Calculated properties

[ωB97X-D3(BJ)] gaseous SnF2(NH2)2⁺, doublet, cation of: diamidodifluorotin: distance from the tin centre to a ligand fluorine atom = 1.874 Å, minimum Sn–N distance between central atom and ligand = 1.945 Å, maximum Sn–N distance (central atom to ligand) = 2.188 Å, ∠F–Sn–F = 113 deg, smallest F–Sn–N bond angle = 92 deg, largest angle subtended at Sn by F and N = 122 deg
[ωB97X-D3(BJ)] gaseous SnFBr, name: bromofluorotin: d(Sn–F) = 1.938 Å, d(Sn–Br) = 2.488 Å, angle Br-Sn-F = 97 deg
[ωB97X-D3(BJ)] gaseous SnF(NH2)3⁻, doublet, anion of: triamidofluorotin: d(Sn–F) = 2.082 Å, minimum Sn–N distance between central atom and ligand = 2.073 Å, maximum Sn–N distance (central atom to ligand) = 2.169 Å, smallest F–Sn–N bond angle = 90 deg, largest angle subtended at Sn by F and N = 173 deg, smallest N–Sn–N valence angle = 92 deg
[ωB97X-D3(BJ)] gaseous SnFI3⁻, doublet, anion of: fluorotriiodotin: d(Sn–F) = 1.953 Å, minimum Sn–I distance between central atom and ligand = 2.796 Å, maximum Sn–I distance (central atom to ligand) = 2.808 Å, angle F-Sn-I = 96 deg, smallest I–Sn–I valence angle = 117 deg, θ_max(I–Sn–I) = 121 deg